{"formula": "loss of NSi2H6 from InCl2(NSi2H6) to give InCl2 in the gas phase", "xc": "PBE0-D3(BJ)//ωB97X-D3(BJ)", "remark": "not checked against measurements", "BDE(0 K) [eV]": 3.05}
{"formula": "gas-phase dissociation Si(NEtMe)(OMe)2 → Si(NEtMe)(OMe) + OCH3", "xc": "ωB97M-V//ωB97X-D3(BJ)", "remark": "not checked against measurements", "BDE(0 K) [eV]": 2.58}
{"formula": "gas-phase dissociation Ru(CO)4(NMe3) → Ru(CO)3(NMe3) + CO", "xc": "PBE0-D3(BJ)//ωB97X-D3(BJ)", "remark": "not checked against measurements", "BDE(0 K) [eV]": 1.27}
{"formula": "the gas-phase dissociation Ta(vinyl)F4 → TaF4 + C2H3", "xc": "B2GP-PLYP-D3(BJ)//ωB97X-D3(BJ)", "remark": "not checked against measurements", "BDE(0 K) [eV]": 3.48}
{"formula": "gas-phase dissociation W(NtBu)2 → W(NtBu) + NtBu", "xc": "PBE0-D3(BJ)//ωB97X-D3(BJ)", "remark": "not checked against measurements", "BDE(0 K) [eV]": 5.32}
{"formula": "MoF3 + Cl channel of gas-phase MoF3Cl dissociation", "xc": "CCSD(T)//ωB97X-D3(BJ)", "remark": "not checked against measurements", "BDE(0 K) [eV]": 3.21}
{"formula": "CClBrI + Cl channel of gas-phase CCl2BrI dissociation", "xc": "CCSD(T)//ωB97X-D3(BJ)", "remark": "not checked against measurements", "BDE(0 K) [eV]": 2.86}
{"formula": "RuCl2 + O channel of gas-phase RuOCl2 dissociation", "xc": "B2GP-PLYP-D3(BJ)//ωB97X-D3(BJ)", "remark": "not checked against measurements; a ground state's spin is unsure", "BDE(0 K) [eV]": 4.70}